First-principles data

Within r2SCAN+rVV10, a shorted MFM stack of RuAl(110)/o-Hf₀.₅Zr₀.₅O₂(001) (Pca21)/RuAl(110) (8 cation planes thick, ordered alloy, CsCl-type RuAl strained to fit the film, abrupt single-domain model, polarization counted from cubic fluorite, with 1/2 H added for each outermost cation at its top interface, polarized away from the top interface, at the interface that the polarization points toward) (remark: not checked against measurements; the film reconstructed here) is found to have an areal density of contacts from the film's O to the electrode's Al of 5.0 per nm², a shortest length of contacts from the film's O to the electrode's Al of 1.83 Å, a mean length of contacts from the film's O to the electrode's Al of 1.91 Å, an areal density of contacts from the film's O to the electrode's Ru of 6.3 per nm², a shortest length of contacts from the film's O to the electrode's Ru of 2.17 Å and a mean length of contacts from the film's O to the electrode's Ru of 2.30 Å.